compound	system	method	remark	bond dissociation energy D_0 [eV]
splitting of a free AlFI2 molecule into neutral AlFI and I fragments	-	B2GP-PLYP-D3(BJ)//ωB97X-D3(BJ)	not checked against measurements	3.38
gas-phase dissociation tBuCOOH → (CH3)2CC(O)OH + CH3	parent molecule: pivalic acid	B2GP-PLYP-D3(BJ)//ωB97X-D3(BJ)	not checked against measurements	3.23
splitting of a free TeHF molecule into neutral TeH and F fragments	-	r²SCAN-D4//ωB97X-D3(BJ)	not checked against measurements	3.36
splitting of a free NiOI molecule into neutral NiO and I fragments	-	PBE0-D3(BJ)//ωB97X-D3(BJ)	not checked against measurements	2.49
gas-phase dissociation MoO(OMe)2 → MoO(OMe) + OCH3	-	B2GP-PLYP-D3(BJ)//ωB97X-D3(BJ)	not checked against measurements; a ground state's spin is unsure	4.03
gas-phase dissociation GeCl4(PMe3) → GeCl3(PMe3) + Cl	-	ωB97M-V//ωB97X-D3(BJ)	not checked against measurements	3.22
gas-phase dissociation GeMe3(NEtMe) → GeMe3 + NEtMe	-	PBE0-D3(BJ)//ωB97X-D3(BJ)	not checked against measurements	3.04
VO(OH)2 + OH dissociation channel of the isolated VO(OH)3 molecule	-	r²SCAN-D4//ωB97X-D3(BJ)	not checked against measurements	4.31
gas-phase dissociation AsH2(NHtBu) → AsH2 + NHtBu	-	ωB97M-V//ωB97X-D3(BJ)	not checked against measurements	2.50
splitting of a free RuFCl2 molecule into neutral RuCl2 and F fragments	-	PBE0-D3(BJ)//ωB97X-D3(BJ)	not checked against measurements	3.27
ZnCl2 + C2H4 dissociation channel of the isolated ZnCl2(C2H4) molecule	-	B2GP-PLYP-D3(BJ)//ωB97X-D3(BJ)	not checked against measurements	0.34
the gas-phase dissociation Mo(CO)5(N2) → Mo(CO)5 + N2	-	r²SCAN-D4//ωB97X-D3(BJ)	not checked against measurements	0.92
the gas-phase dissociation SbH(NHMe)2 → SbH(NHMe) + NHMe	-	CCSD(T)//ωB97X-D3(BJ)	not checked against measurements	2.51
the gas-phase dissociation MoOCl(NMe2) → MoOCl + NMe2	-	B2GP-PLYP-D3(BJ)//ωB97X-D3(BJ)	not checked against measurements; a ground state's spin is unsure	3.48
the gas-phase dissociation InMe2 → InMe + CH3	-	r²SCAN-D4//ωB97X-D3(BJ)	not checked against measurements	1.07
the gas-phase dissociation SF → S + F	-	PBE0-D3(BJ)//ωB97X-D3(BJ)	not checked against measurements	3.63
gas-phase dissociation In(SiMe3)Cl2 → InCl2 + SiMe3	-	r²SCAN-D4//ωB97X-D3(BJ)	not checked against measurements	2.64
the gas-phase dissociation SiF3(NHMe) → SiF2(NHMe) + F	-	PBE0-D3(BJ)//ωB97X-D3(BJ)	not checked against measurements	6.74
the gas-phase dissociation CoCl2(PMe3) → CoCl(PMe3) + Cl	-	r²SCAN-D4//ωB97X-D3(BJ)	not checked against measurements	3.59
splitting of a free GeF3(OH) molecule into neutral GeF2(OH) and F fragments	-	B2GP-PLYP-D3(BJ)//ωB97X-D3(BJ)	not checked against measurements	5.35
gas-phase dissociation ZnEtPh → ZnPh + C2H5	-	r²SCAN-D4//ωB97X-D3(BJ)	not checked against measurements	2.63
gas-phase dissociation MoCl3(NEtMe) → MoCl3 + NEtMe	-	ωB97M-V//ωB97X-D3(BJ)	not checked against measurements	2.80
O2 + CH3 dissociation channel of the isolated CH3OO molecule	parent molecule: methylperoxyl radical	B2GP-PLYP-D3(BJ)//ωB97X-D3(BJ)	not checked against measurements	1.14
gas-phase dissociation SnF4(NCMe) → SnF3(NCMe) + F	NCMe: acetonitrile	PBE0-D3(BJ)//ωB97X-D3(BJ)	not checked against measurements	4.61